Simulation summary

Ru2CaGe2 (space group I4/mmm) by r2SCAN meta-GGA -> Ca-3d N(EF) per eV per Ca atom 0.21, Ru-4d N(EF) per eV per Ru atom 0.58, Ge-4s N(EF) per eV per Ge atom 0.036, Ge-4p N(EF) per eV per Ge atom 0.17
Cd2CaK3F9 (space group P-3m1) by r2SCAN meta-GGA -> EFG tensor eigenvalue Vzz for Ca -0.65 ×10²¹ V/m², EFG asymmetry parameter η at the Ca site 0.00, magnitude of CQ(Ca) 0.646 MHz, highest ν_NQR(Ca) 0.138 MHz, EFG tensor eigenvalue Vzz for Cd 0.58 ×10²¹ V/m², EFG asymmetry parameter η at the Cd site 0.00
GaIr4Ti5 (space group P4/mmm) by r2SCAN meta-GGA -> dip position in the reflection spectrum 600 nm, reflectivity at the dip wavelength 45 %
Ca2PdPt4Ge3 (space group P-4m2) by r2SCAN meta-GGA -> ε2 at 0.5 eV excluding the intraband (Drude) term 89, ε2 at 0.75 eV excluding the intraband (Drude) term 41, ε2 at 1 eV excluding the intraband (Drude) term 32, ε2 at 1.25 eV excluding the intraband (Drude) term 28, ε2 at 1.5 eV excluding the intraband (Drude) term 22, ε2 at 2 eV excluding the intraband (Drude) term 16